Calculated properties

According to r2SCAN+rVV10, hexagonal Na3P (P63/mmc) has a density of 1.83 g/cm³, an energy above competing phases of -176 meV/atom and a cohesive energy of 2.22 eV/atom. As measured, it has a density of 1.74 g/cm³ (hexagonal, calculated density).

According to r2SCAN, ordered In0.5Ga0.5Br2 (P2/c) has a density of 3.92 g/cm³, an energy above competing phases of -13 meV/atom and a cohesive energy of 2.70 eV/atom.

At the r2SCAN level, Sc10In3Sb3 (P-62m) shows a density of 5.15 g/cm³, an energy above competing phases of -1 meV/atom, a cohesive energy of 4.18 eV/atom and a states at Fermi level of 0.51 per eV per atom.

According to r2SCAN+rVV10, n = 3 Ruddlesden-Popper Ca4Ti3O10 has a density of 3.91 g/cm³, an energy above competing phases of 8 meV/atom and a cohesive energy of 6.54 eV/atom.

At the r2SCAN level, Ba8Sr23LuO32 (P4/mmm) shows a density of 5.44 g/cm³, an energy above competing phases of 63 meV/atom, a cohesive energy of 5.26 eV/atom and a states at Fermi level of 0.09 per eV per atom.

According to r2SCAN, Ba2DyV3O11 (P21/c) has a density of 4.97 g/cm³ and an energy above competing phases of 9 meV/atom.

At the r2SCAN level, Ba2InIrO6 (P-3m1) shows a density of 7.77 g/cm³, an energy above competing phases of 20 meV/atom, a cohesive energy of 5.11 eV/atom and a states at Fermi level of 0.11 per eV per atom.

At the r2SCAN+rVV10 level, SrBe(PO4)F (P21/c) shows a density of 3.67 g/cm³, an energy above competing phases of -2 meV/atom and a cohesive energy of 5.90 eV/atom.

At the r2SCAN+D4 level, Bi8Te3 (R-3m) shows a density of 8.75 g/cm³, an energy above competing phases of 6 meV/atom and a states at Fermi level of 0.05 per eV per atom.

At the r2SCAN level, Ni5Sn (C2/m) shows a density of 9.58 g/cm³, an energy above competing phases of 56 meV/atom, a cohesive energy of 4.45 eV/atom and a states at Fermi level of 1.05 per eV per atom.

According to r2SCAN+rVV10, Sr5V3O13 (P63/m) has a density of 4.13 g/cm³, an energy above competing phases of 30 meV/atom and a cohesive energy of 6.01 eV/atom.

At the r2SCAN level, Y5Te7 (C2/m) shows a density of 5.43 g/cm³, an energy above competing phases of 12 meV/atom, a cohesive energy of 4.72 eV/atom and a states at Fermi level of 0.27 per eV per atom.

According to r2SCAN, ZrTa3C (Pnma) has a density of 13.26 g/cm³, an energy above competing phases of 332 meV/atom, a cohesive energy of 7.54 eV/atom and a states at Fermi level of 0.58 per eV per atom.

According to r2SCAN+rVV10, LaPrCr2O6 (Pmc21) has a density of 6.88 g/cm³ and an energy above competing phases of -1 meV/atom.

At the r2SCAN+U level, Ruddlesden-Popper Sr3Cr2O7 shows a density of 5.41 g/cm³ and an energy above competing phases of 14 meV/atom.

According to r2SCAN, SrSnO3 (Cmcm) has a density of 6.37 g/cm³, an energy above competing phases of -34 meV/atom and a cohesive energy of 5.19 eV/atom. Experiment gives SrSnO3 (perovskite, Pnma) a density of 6.434 g/cm³ (from unit-cell volume).